1. bixbyite Y₂O₃, pair made of interstitial H and Ca at the Y position, charge -1, spin 1/2, on the Y site with 6 O at a mean 2.28 Å, about C1 symmetry, nucleus: Y with 6 O at 2.24 to 2.33 Å and 1 H at 2.32 Å, 2.32 Å from the atom with the most spin: r2SCAN on HSE06 geometries (remark: this charge is never the stable one; the isotropic part lacks core polarization) ⁸⁹Y isotropic hyperfine coupling constant 9.30 MHz, anisotropic ⁸⁹Y hyperfine parameter b (A∥ = a + 2b) -0.32 MHz